Simulation summary

HSE06 run on MgO (Fm-3m, cubic), N_O–N_O complex, charge +3, spin 1/2, about C2v symmetry, nucleus: O with 6 Mg at 1.91 to 2.18 Å, 3.03 Å from the atom with the most spin, mean of 2 alike finished: ¹⁷O hyperfine coupling (A_xx + A_yy + A_zz)/3 = -1.47 MHz, ¹⁷O dipolar hyperfine coupling T (A∥ = a_iso + 2T) = -1.10 MHz, ¹⁷O C_Q = -0.63 MHz, quadrupole asymmetry parameter = 0.55, spin-up minus spin-down electron count in the atom's Voronoi cell = 0.005 electrons, p-projected spin magnetization within the atom's PAW sphere = 0.004 electrons
rev-vdW-DF2 run on H adatom on Al/Ni-terminated NiAl(110) with 3.2 PF3 per nm² preadsorbed, slab area 0.94 × 10⁻¹⁴ cm² per cell finished: d_min(H–Ni), adsorbate H to surface Ni = 1.69 Å, d_min(H–Al), adsorbate H to surface Al = 2.00 Å
r2SCAN+rVV10 run on antipolar orthorhombic (Pbca) Hf0.5Zr0.5O2 with Ga on 12.5% of the cation sites and compensating vacancies on 3.12% of the O sites, clamped to the polar phase's (111) plane at +2% biaxial strain, in its own lowest orientation, one quasi-random Hf14Zr14Ga4O62 cell (remark: not checked against measurements; the polar phase is strongly distorted) finished: ΔE relative to the polar Pca2_1 film = 40.0 meV per formula unit
transition-state theory on RPBE//r2SCAN+rVV10 run on otherwise adsorbate-free GaN(10-10) surface, reaction NH3(g) + CH3* → NH2* + CH4(g) (exchange with a surface group; the molecule's H atom bonds to the surface group's C atom, and the rest of the molecule stays on the surface) at a surface B atom next to N, H* on an N next to the site, 1.32 nm² cell (remark: not checked against measurements) finished: log10 of the reaction rate per free site in s⁻¹ from the gas at 1 Torr and 700 °C = -1.6, log10 of the reaction rate per free site in s⁻¹ from the gas at 1 Torr and 900 °C = -0.8, log10 of the reaction rate per free site in s⁻¹ from the gas at 1 Torr and 1100 °C = -0.2, log10 k (s⁻¹) for barrier crossing from the adsorbed state, 700 °C = 4.8, log10 k (s⁻¹) for barrier crossing from the adsorbed state, 900 °C = 6.3, log10 k (s⁻¹) for barrier crossing from the adsorbed state, 1100 °C = 7.4
DD-RSH-CAM run on cubic La2O3, Pt_La center, 24d Wyckoff site with 6 oxygen neighbors, average site–O distance 2.45 Å (remark: spin-orbit coupling matters here, and is left out; less sure for a partly filled d or f shell; r2SCAN misplaces the host's 4f levels; the host's gap may be too wide) finished: (-1/0) CTL above the VBM = 2.62 eV, (-1/0) CTL below the CBM = 3.59 eV, (-3/-1) CTL above the VBM = 3.88 eV, (-3/-1) CTL below the CBM = 2.34 eV
PBEsol run on 2H-WS2, H_i–Mo_W complex, 2H polytype, at the measured lattice, charge -1, Cs symmetry, local vibrational mode: the 3rd highest of 4, a bend or wag of H across its bond to S finished: harmonic vibrational frequency = 670 cm-1
HSE06 ΔSCF run on SiO2/Si(001), O atom (bonded to 2 Si at 1.64 Å with an angle of 145°; 5.0 Å from the defect's centre; 0.7 Å into the Si from the interface) at P on Si's site with added H (charge 0; 3.2 Å into the Si from the interface) in a stack (remark: atoms' shifts narrowly missed their lab check; one small model of the interface) finished: E_B(O 1s, with defect) − E_B(O 1s, same atom without defect) = 0.02 eV
r2SCAN+rVV10 run on Pca2₁ Hf0.5Zr0.5O2, (011) epitaxial film, biaxial strain of +3%, alloy modelled by one Hf16Zr16O64 SQS, spatially uniform switching via a tetragonal structure (remark: the tetragonal structure is distorted) finished: volume per cation site (TS) = 34.95 Å3, calculated band gap (at the transition state) = 4.94 eV
PBEsol ΔSCF on HSE06 geometries run on Al2O3/4H-SiC(0001) interface, Al atom (bonded to 5 O at 1.86 to 2.02 Å; 2.9 Å from the defect's centre; 4.3 Å into the amorphous Al2O3 from the interface at the C face (000-1) of 4H-SiC) at an O vacancy (charge +2; 5.3 Å into the amorphous Al2O3 from the interface at the C face (000-1) of 4H-SiC) in a stack (remark: atoms' shifts narrowly missed their lab check; one small model of the interface; includes a wider rearrangement of the stack; the frozen core made Al's shifts 12% off in test molecules) finished: E_B(Al 2p, with defect) − E_B(Al 2p, same atom without defect) = 1.09 eV, initial-state contribution to the Al 2p core-level shift relative to the same atom without the defect = 1.32 eV, final-state component of the Al 2p CLS vs. the same atom in the defect-free cell = -0.23 eV
TASK on r2SCAN geometries run on AlN (P63mc) with Sn on 6.25% of the Al sites (3.0×10²¹ cm⁻³), periodic array of neutral dopants, at the undoped r2SCAN lattice, no spin-orbit coupling (remark: not checked against measurements; its carriers are neither clearly free nor bound) finished: calculated mean energy of the minority-spin in-gap impurity band above the valence band maximum = 5.15 eV, calculated lower edge of the minority-spin impurity band in the gap relative to the VBM = 4.42 eV, calculated height of the minority-spin in-gap dopant band top above the VB edge = 5.49 eV, minority-spin (↓) in-gap IB filling = 1 %, Sn character of the minority-spin in-gap impurity band = 32 %, contribution of the atoms neighboring Sn to the minority-spin in-gap impurity band = 54 %
r²SCAN run on a-In-Zn-O (cation ratio In:Zn = 1:2), O atom (bonded to 2 In and 2 Zn; 2.89 Å from the defect) at an O vacancy holding one H (charge -1; as H on metal; the missing O was bonded to 2 In and 2 Zn; nearest metals Zn at 1.9 Å, In at 2.1 Å, In at 2.3 Å, Zn at 2.7 Å and Zn at 3.2 Å) (remark: not checked against measurements; a learned potential made the glass; it may ionize in a larger cell; metals trap two of the electrons, and in HSE06 such forms are almost never as stable as charge +1; without the cell's charged background, about 0.2 eV higher per unit of positive charge; with the core hole its sign may differ) finished: initial-state oxygen 1s core-electron binding energy minus its mean value in the film without defects = 0.22 eV, initial-state oxygen 1s core-electron binding energy minus that of the same atom without the defect = 0.18 eV
LAK on r2SCAN geometries run on amorphous InGaZnO4 cooled from the melt at 3 K/ps, Ga atom (bonded to 4 O; 3.91 Å from the defect) at an O vacancy holding two H (charge +2; as one H on metal and a hydroxyl; the missing O was bonded to 2 In and 2 Zn; nearest metals In at 2.1 Å, In at 2.1 Å, Zn at 2.2 Å, Zn at 2.5 Å and Ga at 3.4 Å) (remark: such values missed their lab check; a learned potential made the glass) finished: ⁷¹Ga quadrupolar coupling constant C_Q = 12.0 MHz
HSE06 on r2SCAN+rVV10 geometries run on zinc blende ZnO with Na on 25% of the cation sites and In on 25% of the cation sites, stress-free, one quasi-random Zn24Na12In12O48 cell (remark: not checked against measurements) finished: valence-band maximum relative to that of the wurtzite phase, aligned at the anions = 0.47 eV, lowest unoccupied level relative to that of the wurtzite phase, aligned at the anions = -0.18 eV
LAK on r2SCAN geometries run on a-Ga-Zn-O (cation ratio Ga:Zn = 5:1), Zn atom (bonded to 4 O; 3.57 Å from the defect) at an O vacancy holding two H (charge +2; as one H on metal and a hydroxyl; the missing O was bonded to 3 Ga; nearest metals Ga at 1.8 Å, Ga at 2.0 Å, Ga at 2.2 Å, Ga at 3.1 Å and Zn at 3.6 Å) (remark: such values missed their lab check; a learned potential made the glass) finished: C_Q (e²qQ/h) of ⁶⁷Zn = -25.6 MHz
HSE06 ΔSCF on r2SCAN+rVV10 geometries run on hydroxylated hexagonal (wurtzite) ZnO(10-10) with terminal OH at 3.0, bridging OH at 3.0 and H2O at 3.0 per nm², Zn atom (in C2H5Zn; bonded to C, and to 2 O of the surface) of the adsorbed product of the step O-H* + ZnEt2 → O-ZnEt* + C2H6, surface coverage 0.75 nm⁻² (remark: its lab check passed, but had no case like this; its calibration, in a metal, may not carry over; the product may have lower forms) finished: binding energy E_b of the zinc 2p3/2 level with respect to the vacuum level of the surface without adsorbates (calibrated to one measured line) = 1026.82 eV
HSE06 run on cubic Y2O3 (Ia-3), Al on Y's site next to N on O's site, charge +2, spin 1/2, on the Y site with 6 O at a mean 2.28 Å, about C1 symmetry, nucleus: O with 3 Y at 2.18 to 2.20 Å, 2.99 Å from the atom with the most spin finished: p-projected spin magnetization within the atom's PAW sphere = 0.017 electrons